Compound & Space group & Functional & Enthalpy of formation [eV per atom] \\
\hline
Tl3TaTe4 & I-43m & r2SCAN+rVV10 & -0.35 \\
WSi₂N₄ & R3m & r2SCAN+rVV10 & -1.17 \\